Simulation summary

DFT-PBEsol predicts that the Pb_In defect in InGaS3 (space group R3c) (1 in 6) (remark: doubtful) has a total spin magnetic moment of the cell of 0.001 μB and a maximum local spin moment of 0.000 μB.